In3Ga2As2Sb3 (I-4m2), (100) surface, 8.7 Å film by optB88-vdW → ionisation energy 4.58 eV
La2IrPt3Si4 (P-4m2) by r²SCAN-L → DOS within ~0.4 eV of E_F 0.484 states/eV per atom
Ca2LaCu4Ga2 (C2/m), neutral Cu vacancy (10-fold site), 27-atom cell, from the pure elements by PET-OMat-S (machine-learned potential) → ΔE_f 0.57 eV
La3Ru2Sn7 (P2/m), lead incorporated on the tin sublattice (site 3 of 4), 1 in every 14 substituted by rev-vdW-DF2 (remark: doubtful: it includes the strain energy of another functional's geometry) → substitution energy 0.56 eV